rev-vdW-DF2 run on near-surface H migration away from the bulk at stepped Rh(211), 1.4 H atoms/nm², from its most stable site up to 2.15 Å deep to that on the surface (remark: this method missed its lab check) finished: overall barrier (without zero-point energy) = 0.08 eV, zero-point correction to the barrier = 0.05 eV, rate prefactor (300 °C) = 7.5e+12 s⁻¹
RPBE//r2SCAN+rVV10 run on ZnF2 (110) with one ZnF2 unit added, ligand transfer F* + AlCl(CH3)2 → CH3* + AlFCl(CH3), which hands CH3 to the added Zn atom (originally bonded to 5 F), 1.65 nm² cell (remark: r2SCAN+rVV10 missed its lab check on barriers; a higher saddle may lie on the way; a more strongly bound state lies off this path; a surface atom is also pulled from its site) finished: overall barrier (largest rise from any state to a later one, desorption included) = 0.53 eV
rev-vdW-DF2//r2SCAN+rVV10 run on hydroxylated hexagonal La2O3(0001), with 10.0 OH per nm², reaction OH* + H2S → SH* + H2O (surface group's replacement), 1.20 nm² cell (remark: not checked against measurements; no saddle was found; the barrier from the intact adsorbed state is unknown; the product isn't quite the equation's) finished: overall barrier (largest rise from any state to a later one, desorption included) = 0.36 eV
r2SCAN+rVV10 run on (110)-oriented RuO2 with a clean surface, etch step *OH + *OH → *O + H2O(g) (H2O forming from OH and a neighbouring OH; once the site has reacted with 2 HCl), 1.18 nm² cell (remark: not checked against measurements; a better way to the gas may need less; r2SCAN+rVV10's magnetism here may be an artefact; the initial surface may have a lower form) finished: overall barrier (largest rise from any state to a later one, desorption included) = 3.18 eV